CdZn₄S₄Se [R3m, rhombohedral], -3.6% uniaxial strain along [11-20], other dimensions held by DFT (PBEsol) => energy relative to the unstrained cell 10.34 meV/atom, uniaxial stress, positive in tension -4.218 GPa
ZnSnN₂ [R3m, rhombohedral], at 9 GPa by DFT (PBEsol) => change in volume -5.455 %